First-principles data

formula & symmetry & system & functional & remark & result & measured \\
\hline
YMnIrGe2 & F222 & - & PET-OMat-S (machine-learned potential) & - & largest normal-mode wavenumber at the simulation cell's Brillouin-zone center 282.4 cm^-1 & - \\
HgSrCs2Cl6 & #225 & - & DFT-LDA & - & volume 30.5 Å³ per atom & - \\
2H-ScCuO2 & P63/mmc & -1% uniaxial strain along [1-100] & GGA-PBEsol & - & total (electronic + ionic) dielectric constant 13.4 & - \\
LiMoTa2 & #123 & at the lattice parameters of Ta2MoZn & WC & - & density of states N(E) averaged over approximately EF ± 0.2 eV 0.824 states/eV per atom; average band velocity magnitude at EF 3.678 10⁵ m/s & - \\
NiW & #63 & - & GGA-PBEsol & - & density of states N(E) averaged over approximately EF ± 0.2 eV 0.741 states/eV per atom; Drude plasma energy ħω_p averaged over directions 5.613 eV; ρ × λ (directional average) 7.945 10⁻¹⁶ Ω m² & - \\
AlB3P2Sb2 & #35 & P = 3 GPa & r²SCAN & - & volume 16.6 Å³ per atom & - \\
ZnPdRhCd & #216 & at the lattice parameters of MgRhPdZn & r²SCAN & - & lowest ω_opt(Γ) (< 0 if imaginary) 176.2 cm^-1 & - \\
SbTe2 & #12 & at the lattice parameters of AsTe2 & BEEF-vdW & - & density of states N(E) averaged over approximately EF ± 0.2 eV 0.472 states/eV per atom & - \\
Cd3SeC3 & #187 & - & GGA-PBEsol & - & volume 16.1 Å³ per atom & - \\
ordered Ga0.5Al0.5As0.25P0.75 & #156 & - & r2SCAN+SOC & - & ΔEf -0.61 eV atom⁻¹ & - \\
indium metal & #194 & P63/mmc before relaxation & GGA-PBEsol & without LO-TO splitting & ω_max(Γ) 118 cm^-1 & - \\
ordered In0.8Al0.2Sb & #44 & - & r2SCAN+D3(BJ) & - & volume 33.4 Å³ per atom & - \\
GaIn2YN4 & #156 & at the lattice parameters of ScIn2GaN4 & TPSSh & - & calculated Eg (direct) 1.419 eV & - \\
Zn2CdCaS4 & #38 & - & r²SCAN & - & calculated density 3.631 g/cm^3; mean NN distance 2.416 Å; length of lattice vector a 4.003 Å; b lattice parameter 7.975 Å; unit-cell edge length c 11.79 Å; mean Ca-site bond distance (CN = 4) 2.644 Å & - \\
zirconium(IV) telluride & #166 & - & rVV10 & - & volume 32.4 Å³ per atom & - \\
rhombohedral tetraaluminium tricarbide & #166 & uniaxial [1-100] strain of -1.5% & HSE & - & calculated energy gap 2.00 eV & unstrained Al4C3 (R-3m): band gap 3.0 eV (approximate value) \\